Computed values

Task: estimate the PBE+D3(BJ) result for In$_{3}$Al$_{3}$S$_{2}$Se$_{4}$ (#8).
Answer: enthalpy of formation -0.60 eV per atom

Task: estimate the MACE-MPA-0 (machine-learned potential) result for a neutral C vacancy (site 2 of 4) in TaNb2C3 (P2/m) (24-atom cell, from the pure elements).
Answer: formation energy 0.07 eV

Task: estimate the DFT (PBEsol) result for neutral Cu in an interstitial position in AlH$_{3}$ (#58) (48-atom cell, H-rich) (remark: doubtful: it includes the strain energy of another functional's geometry).
Answer: formation energy 2.14 eV

Task: estimate the DFT (PBE) result for Au on the Pt site in L11 PtPd (1 in 16).
Answer: lattice parameter along the a axis 2.791 Å, unit-cell edge length c 13.76 Å, ⟨d$_{NN}$⟩ (dopant site, 12-fold coordination) 2.817 Å and change in cell volume per atom 0.484 %

Q: What does DFT (PBE) give for a neutral Sn vacancy in SiSn (F-43m) (32-atom cell) (remark: doubtful: the moment doesn't fit the electron count, so bands are partly filled on this k-mesh)?
A: The net spin magnetic moment per cell is 0.543 μB and the largest atomic spin magnetic moment is 0.047 μB.

Task: estimate the DFT (PBE) result for K2AgBi (Cmcm).
Answer: compression modulus 16 GPa

Task: estimate the RPBE result for Sb on the Si site in willemite-II Si$_{3}$N$_{4}$ (16.7% Sb) (remark: doubtful).
Answer: net spin magnetic moment per cell 0.394 μB and largest atomic spin magnetic moment 0.076 μB

Task: estimate the DFT (PBEsol) result for Ag on the Zn site (site 2 of 2) in Cd$_{2}$HgZn$_{2}$S$_{5}$ (#160) (1 in 8) (remark: doubtful).
Answer: net spin magnetic moment per cell 0.198 μB and largest atomic spin magnetic moment 0.033 μB

Q: What does GFN1-xTB (tight binding) give for Si$_{2}$GeC (#156) (remark: doubtful: the cell and its end members may not have kept one structure)?
A: The mixing enthalpy with respect to P63mc SiC and P63mc SiGe is 262.2 meV per atom.

Q: What does r2SCAN+D3(BJ) give for Cr on the W site (site 3 of 4) in W$_{2}$S$_{3}$Se (#25) (1 in 8)?
A: The substitution energy E$_{sub}$ is 1.02 eV.

Task: estimate the DFT (PBE) result for AuSbTe$_{2}$(11$\bar{2}$0) (#160) (6.2 Å film).
Answer: mean distance to the closest neighbouring atom 2.800 Å, film thickness measured between the outermost atomic centers 4.364 Å and shortest interatomic distance 2.693 Å

Task: estimate the DFT (PBEsol) result for GaInS$_{3}$ (#148).
Answer: enthalpy of formation -0.58 eV per atom

Task: estimate the DFT (PBEsol) result for a neutral Au-on-Cd antisite defect in AuCdSn$_{2}$ (#164) (36-atom cell, from the pure elements).
Answer: formation energy -0.24 eV

Task: estimate the DFT-LDA result for a sheet of 2H-MoTe2 (P63/mmc) (3 layers).
Answer: conduction-band effective mass 0.52 m_e

Task: estimate the hybrid DFT (HSE06) result for a neutral Zn self-interstitial in Zn$_{3}$S$_{2}$Se (#8) (under +1.2% of biaxial strain in the (11-20) plane ({110} on the underlying cubic axes), 24-atom cell).
Answer: theoretical widest DOS gap near the Fermi level E$_{F}$ 1.007 eV and theoretical energy of the lowest unoccupied state relative to the highest occupied state 0.610 eV

Q: What does r2SCAN+D3(BJ) give for 1T-NbS$_{2}$?
A: The volume per atom is 19.3 Å3/atom.

Q: What does DFT (PBEsol) give for w-BN(10$\bar{1}$0) (13.2 Å film)?
A: The electron affinity is 2.72 eV.
In experiments on BN (cubic, F-43m), the electron affinity is -0.3 eV.

Q: What does MACE-MPA-0 (machine-learned potential) give for the (110) surface of MnCoPdNi (Pmm2) (6.3 Å film)?
A: The surface energy γ is 1.53 J/m^2.

Q: What does DFT (r2SCAN) give for Sr$_{3}$CaPd$_{4}$In$_{2}$ (#1)?
A: The volume per atom is 25.1 Å3/atom.

Task: estimate the RPBE result for the (11-20) surface of CoAg (P-6m2) (6.8 Å film).
Answer: magnetic moment 0.87 μ_B/atom

Task: estimate the DFT (PBE) result for YSc$_{4}$N$_{5}$(1 0 0) (#12) (9.4 Å film).
Answer: theoretical lowest direct bandgap 0.687 eV

Q: What does r2SCAN+rVV10 give for neutral O in an interstitial position in ZrMoSe$_{4}$ (#187) (24-atom cell)?
A: The maximum atomic displacement in the host lattice is 0.670 Å.

Task: estimate the HSE06@PBE result for theta-Al$_{2}$O$_{3}$.
Answer: theoretical electronic band gap 6.72 eV
In experiments on it, the band gap is 7.4 eV (θ).

Task: estimate the DFT-LDA result for a two-dimensional crystal of Sn$_{3}$Ge$_{3}$H$_{2}$.
Answer: work function Φ 4.51 eV